DFT results

We ran r2SCAN+rVV10 on NdYb3S6 [P21/m] and found that its total magnetic moment without the Nd 4f contribution is 0.00 μB per formula unit.
When Ce$_5$NdN$_6$ [C2/m, monoclinic] is calculated with r²SCAN, the total magnetic moment without the Nd 4f contribution is 3.25 μB per formula unit, the magnetization μ$_{0M}$ (Nd-4f moments not included) is 0.19 T and the degree of spin polarisation at the Fermi energy in per cent (neodymium 4f moments omitted) is 69.